Computed values

[r2SCAN ΔSCF on HSE06 geometries] amorphous HfO2 on amorphous SiO2, Si atom (bonded to 4 O at 1.59 to 1.72 Å; 3.8 Å from the defect's centre; 1.7 Å into the amorphous SiO2 from the interface) at an O vacancy with added H (charge +3; 0.9 Å into the amorphous HfO2 from the interface) in a stack (remark: atoms' shifts narrowly missed their lab check; one small model of the interface; includes a wider rearrangement of the stack; atoms move off their sites; the passivant doesn't stay bonded at the defect; the frozen core made Si's shifts 12% too large in test molecules): Si 2p core-level shift (CLS) referenced to the same atom in the defect-free cell = 1.72 eV
[PBEsol ΔSCF on HSE06 geometries] SiO2/4H-SiC (polar faces), Si atom (bonded to 2 O at 1.59 to 1.92 Å and 2 C at 1.86 to 1.87 Å; 1.9 Å from the defect's centre; 0.6 Å into the 4H-SiC from the interface at the Si face (0001) of 4H-SiC) at a C vacancy (charge +2; 1.3 Å into the 4H-SiC from the interface at the Si face (0001) of 4H-SiC) in a stack (remark: atoms' shifts narrowly missed their lab check; one small model of the interface; atoms move off their sites; the frozen core made Si's shifts 12% too large in test molecules): EB(Si 2p) − ⟨EB⟩(Si 2p inside defect-free 4H-SiC) = 2.43 eV, initial-state (IS) core-level shift ΔEIS of Si 2p, with the mean binding energy inside defect-free 4H-SiC taken as zero = 2.08 eV, Si 2p CLS, final-state part (ref. mean line inside defect-free 4H-SiC) = 0.35 eV